formula & space group & case & method & remark & result \\
\hline
ZrTiN(0 1 0) & No. 65 & d$_{slab}$ = 3.8 Å & DFT-LDA & - & E$_{vac}$ − E$_F$ 3.75 eV \\
NaLi2Cu3Cl6 & P31m & - & PBE+U & - & calculated band gap 2.42 eV \\
In$_5$P$_3$AsSb(11$\bar{2}$0) & No. 160 & d$_{slab}$ = 4.3 Å & DFT (PBE) & - & electron affinity (EA) 3.62 eV \\
Mn & Fm-3m & (111) surface, 18.2 Å film & DFT (PBE) & doubtful & D(E) averaged from about 0.2 eV below to about 0.2 eV above E$_F$ 1.385 states/eV per atom \\